## •N≡Ga3 dangling bond with an added F, near the interface of Si3N4 on polar-face GaN, depth 1.0 Å in the GaN, N-polar (000-1) face against Si3N4, interface 2
HISS results
remark: one site in one model; the site was built around H, so may be tight; a lower structure may be missing; the passivant doesn't stay bonded at the defect; the defect moves or rebonds away from this site; its depth differs with its charge; not checked against measurements
E_bind of F (isolated-atom reference, positive = stable against loss of the atom), same charge -1 with and without the atom: 3.16 eV
F binding energy relative to the gas-phase atom (positive when bound, E_F midway between the VBM and CBM of GaN): 3.16 eV
F binding energy relative to the gas-phase atom (positive when bound, electron chemical potential at the GaN CBM): 5.18 eV

## F-covered bixbyite In2O3(111) with 3.4 F atoms per nm², ligand transfer F* + Al(CH3)3 → CH3* + AlF(CH3)2, which hands CH3 to a top In atom (originally bonded to 3 O and 3 F; already with 2 CH3 in place of as many F; already 2.7 Å from its original site), 1.78 nm² slab cell
ωB97M-V//r²SCAN+rVV10 results
remark: r2SCAN+rVV10 missed its lab check on barriers; a higher saddle may lie on the way; other bonds change too; the reagent may bind far more strongly at the surface's O
max_(i<j) (E_j − E_i) along the reaction path, including desorption: 2.79 eV

## bare monoclinic HfO2(001), F atom (bonded to W; one of 2 alike) of intact adsorbed WF6, coverage 0.95 per nm²
r²SCAN on r²SCAN+rVV10 geometries results
remark: the surface is metastable, as it has a lower form; at best metastable, as a reacted form is lower; a bond of the surface opens; less sure, as electrons probably drifted into a level that the hole pulls down
net Bader charge of the core-ionized fluorine atom, core-hole charge included: 0.08 e
number of electrons gained by the adsorbate on core-hole formation from Bader analysis, which overestimates the charge transfer: 0.32

## fluorinated α-Al2O3(0001) with 10.2 F/nm², reaction Al(NMe2)* + F* + HNMe2(g) → Al(NMe2)2* + HF(g) at a top Al atom (originally bonded to 3 F and 3 O), rebuilt surface geometry, in-plane cell area 1.37 nm²
HSE06-D3(BJ)//r²SCAN+rVV10 results
remark: not checked against measurements; the surface has many rebuilt forms, and lower ones may exist
ΔE_rxn for the ligand-uptake step: 0.10 eV